First-principles data

1. NbW$_2$(010) slab (space group No. 69), slab thickness = 6.8 Å: DFT-PBE work function 4.77 eV
2. NiSi, (001) thin film, thickness ~8 Å, Pd replacing the outermost Ni atoms: PW91 work function 4.64 eV
3. TiMoAlC(11-20) slab (space group No. 164), slab thickness = 7.6 Å: DFT-PBEsol work function 3.70 eV
4. delta-TiH$_2$(111) slab (space group No. 225), slab thickness = 12.8 Å: DFT-PBE work function 4.15 eV
5. RhPtAl2 (space group P4/mmm), (110) surface, 8.8 Å film: DFT-r2SCAN work function 4.84 eV
6. TiTaC$_2$(10-10) slab (space group No. 166), slab thickness = 5.4 Å: DFT-PBEsol work function 4.26 eV
7. PdNi$_4$(10-11) slab (space group No. 166), slab thickness = 6.7 Å: DFT-PBE work function 4.77 eV
8. NbSTe (space group No. 160), ultrathin sheet, 3L: DFT (LDA) (remark: doubtful) work function 5.44 eV